Task: estimate the r2SCAN+U result for the (100) face of Mn<sub>3</sub>Tl<sub>2</sub>F<sub>8</sub> (Cmmm).
Answer: surface energy 0.40 J/m2

Task: estimate the r2SCAN meta-GGA result for the (131) face of Pd<sub>3</sub>Ca<sub>2</sub> (Cmce).
Answer: surface energy 0.99 J/m2